Calculated properties

Crystal	Space group	Case	Functional	Remark	Result
SiH2I2* dissociation to SiH2I* and I* on the Ni/Si-terminated NiSi(111) surface at a preadsorbed Cl coverage of 6.9 nm⁻²	-	1.16 nm² of surface per periodic cell	harmonic transition-state theory on rev-vdW-DF2	this method missed its lab check on clean surfaces' barriers; the barrier may be too low, as DFT didn't follow the whole path	base-10 logarithm of the per-site reverse rate constant in s⁻¹ at 300 °C and unit coverages -0.8; log10 of the reactive sticking probability at 300 °C, assuming no blocking by the layer -11.9
sapphire (Al2O3)	-	interstitial Ni (Ni(i)), total spin moment of 1 μB in the -1 charge state and 0 μB in the -2 charge state	HSE06 + one-dimensional multiphonon theory	one charge is never the lowest (negative U); one vibration describes it poorly; such values missed their lab check badly, and real capture can be far faster	direct non-radiative multiphonon capture cross-section for electrons at 300 K, defect initially in charge state -1 5.1e-17 cm²; direct non-radiative multiphonon capture cross-section for electrons at 150 K, defect initially in charge state -1 2.7e-18 cm²; direct non-radiative multiphonon capture cross-section for electrons at 450 K, defect initially in charge state -1 2.2e-16 cm²; electron capture coefficient C_n at 300 K by direct multiphonon capture, initial charge state -1 9.5e-10 cm³/s; apparent activation energy for thermally activated electron capture, from σ_n(T) near 300 K, capture at charge -1 0.10 eV
bare tetragonal SrTiO3(001), TiO2-ended	-	etch step SOCl2(g) → 2 Cl (each on 1 Ti) + SO (on 2 O and 1 Ti) (SOCl2 breaking its S-Cl bond), 1.21 nm² cell	HSE06-D3(BJ)//r2SCAN+rVV10	not checked against measurements	energy change from the separated reactants to the product -4.23 eV
CoCl/CoAl(110) adsorption system (Al/Co-terminated, 14.3 Al/nm² preadsorbed)	-	0.91 nm² of surface per periodic cell	rev-vdW-DF2	the surface itself rearranges; an adsorbed state may be short-lived	work function shift upon adsorption 0.59 eV; highest harmonic wavenumber of the adsorbate 299 cm^-1
AB-type thermal ALD of Rh on Rh(100) (A = [RhCl(CO)2]2, B = H2O)	-	doses: 10 Pa for 2 s then 100 Pa for 10 s, with 5 s purges	a mean-field microkinetic model on r2SCAN+rVV10//rev-vdW-DF2 (worse than guessing on published processes)	this model missed its lab check; the model has no sink for the precursor's carbon, so any that stays limits growth; no sign that the precursor is stable; saturation is unsure, as dense layers rebuild the surface	upper temperature limit of the ALD window (scanned from 50 to 400 °C) 300 °C
o-HfO2	Pca2_1, orthorhombic	Mg-on-Hf substitution neighboring a N-on-O substitution (Mg(Hf)–N(O)), charge +3, at a 3-fold site of O, C1 symmetry, local vibrational mode: the highest of 3	RPBE at r2SCAN's lattice	its lab check passed, but had no case like this	harmonic frequency 1232 cm^-1
Ru(0001) with no preadsorbed species	-	band of the W-F stretch of F bonded to Ru and W (the higher in wavenumber of 2 such; one mode per cell) at the reacting site after the step WF6 → WF5* + F*, cell covering 1.0 square nanometres	r2SCAN+rVV10	not checked against measurements; the product may have lower forms	surface-normal component of the infrared intensity per cell 0.1 km/mol
wurtzite AlN	P63mc	O on N's site next to interstitial H, net spin 0 μB at charge +2 and 1 μB at charge +1, in a metastable form at charge +2	r2SCAN + one-dimensional multiphonon theory with HSE06 coupling	one charge is never the lowest (negative U); the pair isn't bound at some charges; the carrier changes its orbital on the way; one vibration describes it poorly; from an extrapolated curve; near or past the s-wave limit, so it only shows fast capture; such values missed their lab check badly, and real capture can be far faster	direct non-radiative multiphonon capture cross-section for electrons at 300 K, defect initially in charge state +2 1.1e-13 cm²
MgO	Fm-3m	Sc on Mg's site next to interstitial H, in its lowest form at each charge	DFT-r2SCAN	not checked against measurements	relaxation volume of the defect with charge 0 11.2 Å³; slope of the defect formation energy versus biaxial strain in the (001) plane (tensile positive) for charge state 0 -162 meV/%; strain derivative of the defect formation energy for uniaxial stress along [110] (tensile strain positive), charge state 0, minimum over defect orientations -77 meV/%; strain sensitivity of the defect formation energy under [110] uniaxial tensile stress, signed maximum over orientations (q = 0) -77 meV/%
polar o-HfO2 with 6.25% of the cations replaced by La and 1.56% of the O sites left vacant as compensation	-	on a (111) polar-phase template at -3% epitaxial strain, in its own energetically favored orientation, one Hf30La2O63 quasirandom configuration	r2SCAN+rVV10	not checked against measurements	smallest pseudocubic lattice constant 5.014 angstrom; intermediate-length cell edge in the pseudocubic setting 5.055 angstrom; largest pseudocubic lattice parameter 5.200 angstrom
amorphous Al2O3 film on amorphous In3GaZn2O8	-	Ga atom (bonded to 3 O at 1.78 to 1.81 Å and 1 F at 1.90 Å; bonded to the added F; 0.9 Å into the amorphous In3GaZn2O8 from the interface) at an O vacancy with added F (charge +1; 1.2 Å into the amorphous In3GaZn2O8 from the interface) in a stack	r2SCAN ΔSCF on HSE06 geometries	atoms' shifts narrowly missed their lab check; one small model of the interface	Ga 2p binding energy shift with respect to the same atom without the defect 0.88 eV
H_1 on Re(0001)	-	-	transition-state theory on PBEsol with r2SCAN+rVV10's prefactor	the same calculation in r2SCAN+rVV10 missed its lab check on barriers	surface-diffusion hop rate per path, lowest-barrier direction, 25 °C 5.6e+09 s⁻¹; surface-diffusion hop rate per path, lowest-barrier direction, 100 °C 2.8e+10 s⁻¹; surface-diffusion hop rate per path, lowest-barrier direction, 250 °C 1.8e+11 s⁻¹; surface-diffusion hop rate per path, lowest-barrier direction, 400 °C 5e+11 s⁻¹
a single Al adatom on bare rutile TiO2(110)	-	unreacted with the surface	rev-vdW-DF2	the same calculation in r2SCAN+rVV10 missed its lab check; an atom lies within the surface; the intact adatom is only metastable; the program warned about an electronic state; depends on the slab's thickness	atomic binding energy to the surface, referenced to the atom in vacuum (positive if bound) 4.66 eV
polar orthorhombic (Pca21) Hf0.5Zr0.5O2 with Ag on 6.25% of the cation sites and compensating vacancies on 4.69% of the O sites	-	stress-free, one quasi-random Hf15Zr15Ag2O61 cell, uniform polarization reversal with oxygen crossing the cation planes, through Pbcm	HSE06 on r2SCAN+rVV10 geometries	-	calculated band-gap energy (at the transition state) 3.8 eV
4H-SiC	P6_3mc, hexagonal	Be-on-Si substitution neighboring a P-on-C substitution (Be(Si)–P(C)), ground-state structure at each charge state q	DFT-HSE06	it may have changed its form; not checked against measurements	thermodynamic transition level ε(0/-1) relative to the valence band maximum under +2% biaxial strain in the (001) plane 0.604 eV
TiSi deposition via TiI4(g) + 2 SiH3N(CH3)2(g) → TiSi(s) + SiI4(g) + 2 HN(CH3)2(g) + 2 H2(g)	-	-	CCSD(T) with measured sublimation enthalpies and rev-vdW-DF2's formation energy of the solid	-	reaction enthalpy ΔH at T = 298 K 0.34 eV